First-principles data

crystal & symmetry & system & method & remark & isotropic HFCC of ²⁹Si [MHz] & ²⁹Si anisotropic hyperfine parameter b (with A∥ = a + 2b) [MHz] \\
\hline
Si & - & (Zn$_{\mathrm{Si}}$–Se$_{\mathrm{Si}}$) defect complex, charge +1, spin 1/2, about Cs symmetry, nucleus: Si with 3 Si at 2.32 to 2.35 Å and 1 Zn at 2.40 Å, with the most spin, mean of 2 alike & HSE06 & probably depends on the cell's size; the isotropic part lacks core polarization & -51.2 & -21.3 \\
4H-SiC & P63mc & B on Si's site next to Cl on C's site, 4H polytype, charge +1, spin 1/2, on the hexagonal site of C and the quasi-cubic site of Si, about C1 symmetry, nucleus: Si with 4 C at 1.87 to 1.90 Å, 3.14 Å from the atom with the most spin & r2SCAN on HSE06 geometries & rough, as it's sensitive to the k-mesh; the isotropic part lacks core polarization & -24.6 & -1.32 \\